[r2SCAN] amorphous InGaO_x (In/Ga = 2/1), Ga atom (bonded to 4 O at 1.83 to 1.85 Å), defect-free, quenched sample 1 (remark: such values missed their lab check; a learned potential made the glass): C_Q(⁷¹Ga) = -9.3 MHz, EFG tensor asymmetry = 0.79